Computed values

[r2SCAN] NiNb48Si15 (space group No. 1), single nickel impurity atom: heat of solution of the dopant = -0.01 eV, heat of solution of the dopant at saturation = 0.70 eV, change of volume by one atom of the dopant = -2.0 Å³, binding energy of the dopant with a vacancy = 0.05 eV